1. Pb2HfTiO6 (space group Pmm2), neutral O vacancy (next to 1 Hf and 1 Ti), 40-atom cell: r2SCAN computed widest DOS gap near the Fermi level E$_{F}$ 1.448 eV, computed occupied-unoccupied gap 0.963 eV
2. (11-20) ScAlAs$_{2}$ surface (space group R-3m), 5.7 Å film: PBE average nearest-neighbor distance ⟨d$_{NN}$⟩ 2.612 Å, slab thickness between the outermost nuclei 3.983 Å, smallest interatomic separation 2.555 Å
3. (1 1 1) diamond cubic silicon surface, 18.8 Å film, hydrogen-capped: PBEsol VBM depth below vacuum 4.68 eV
4. Ni$_{8}$Al$_{4}$Bi$_{3}$Sb (space group Cm): LDA mean atomic volume 14.7 A^3/atom
5. ordered MgSn$_{0.5}$Si$_{0.25}$Ge$_{0.25}$N$_{2}$ (space group P1): LAK electron effective mass 0.27 m₀
6. (1 1 0) CoCuAl$_{2}$ surface (space group P4/mmm), 10.1 Å film: r2SCAN computed VBM–CBM gap 0.00 eV
7. GeSb$_{2}$S$_{2}$Te$_{2}$ (space group R3m), Sn$_{\mathrm{Ge}}$, 1 in 4: r2SCAN+rVV10 computed occupied-unoccupied gap 0.100 eV
8. SnGeO4 (space group P-421m): PBE computed lowest direct bandgap 0.663 eV
9. AuCrS2 (space group R-3m), neutral S vacancy, 32-atom cell: r2SCAN total spin magnetic moment of the cell 0.000 μ_B, maximum spin magnetic moment on a single atom 2.991 μ_B
10. PaSO (space group F-43m): PBEsol crystal density 8.749 g cm⁻³, average nearest-neighbor distance ⟨d$_{NN}$⟩ 2.581 Å, average bond length from O to its 4 closest atoms 2.581 Å, average bond length from S to its 4 closest atoms 2.581 Å [experiment: PaSO (P4/nmm): density = 9.44 g/cm³ (X-ray)]
11. NbVMo2S8 (space group P-6m2), neutral Nb-on-Mo antisite, 36-atom cell: rVV10 electronic density of states near the Fermi level (within about 0.4 eV) 0.413 states/eV per atom, spin polarisation near the Fermi level -13.86 %, total spin magnetic moment of the cell 2.646 μ_B, maximum spin magnetic moment on a single atom 0.768 μ_B
12. AuCu3-type LuPd$_{3}$: PBE electronic density of states near the Fermi level (within about 0.2 eV) 0.557 states/eV per atom, avg. Fermi velocity v$_{F}$ 4.184 10⁵ m/s
13. Hf3O8 (space group Cmmm), (010) surface, 5.6 Å film: PBEsol electronic density of states near the Fermi level (within about 0.2 eV) 1.058 states/eV per atom
14. ordered CdS$_{0.5}$Se$_{0.5}$ (space group R3m), Al$_{\mathrm{Cd}}$ (next to 1 S and 3 Se), under -3% of biaxial strain in the (0001) plane ({111} on the underlying cubic axes), 1 in 14: PBEsol lattice constant a 4.086 Å, lattice constant c 21.10 Å, average distance from the dopant site to its 4 nearest neighbors 2.369 Å, ΔV$_{atom}$/V$_{atom}$ -0.164 %
15. Fe$_{2}$Se$_{3}$O$_{9}$ (space group P6$_{3}$/m): PBEsol (remark: not the ground state) maximum spin magnetic moment on a single atom 3.954 μ_B
16. ordered Si$_{2.5}$Ge$_{0.5}$N$_{4}$ (space group Pm), C$_{\mathrm{N}}$ (site 3 of 8), 1 in 16: HSE06@PBE computed widest DOS gap near the Fermi level E$_{F}$ 2.793 eV, computed occupied-unoccupied gap 1.996 eV, total spin magnetic moment of the cell 1 μ_B, maximum spin magnetic moment on a single atom 0.234 μ_B
17. zinc-blende InSb (space group F-43m), Cd substituting for In, 1 in 16: PBE (remark: doubtful) substitution energy E$_{sub}$ 0.35 eV
18. ordered Sc$_{0.6}$In$_{0.2}$Ga$_{0.2}$N (space group Cm), neutral Va$_{\mathrm{Sc}}$ (site 3 of 3), 30-atom cell: PBEsol mean outward displacement of first-shell atoms from the defect site 0.144 Å, largest displacement of a host atom 0.210 Å
19. (11-20) Zn$_{3}$GeO$_{4}$ surface (space group R3m), 8.5 Å film: PBE electron affinity (EA) 4.54 eV
20. 4H-NbSe2 (space group P-6m2), sheet, 1 layer: optB88-vdW electronic density of states near the Fermi level (within about 0.2 eV) 0.912 states/eV per atom
21. ordered ScTaAl$_{1.5}$Ga$_{0.5}$Si$_{2}$ (space group C2): PET-OMAD-S (machine-learned potential) G$_{VRH}$ 36.57 GPa, aggregate Young's modulus Y (VRH) 99.73 GPa, highest Γ-point phonon frequency of the simulation cell 366.1 cm-1, energy of mixing ΔE$_{mix}$ (reference states: ScTaGa$_{2}$Si$_{2}$ and ScTaAl$_{2}$Si$_{2}$, both in space group C2) 2.274 meV atom⁻¹
22. HfZrO$_{3}$Te (space group Pmm2): HSE06@PBE computed VBM–CBM gap 1.13 eV
23. (1 0 0) AgLiS surface (space group Cmcm), 4.5 Å film: PBE+D3(BJ) (remark: doubtful: it includes the strain energy of another functional's geometry) surface formation energy 0.56 J m-2
24. AlVC$_{2}$ (space group R3m), Ga$_{\mathrm{Al}}$, 1 in 7: revPBE computed widest DOS gap near the Fermi level E$_{F}$ 0.792 eV, computed occupied-unoccupied gap 0.792 eV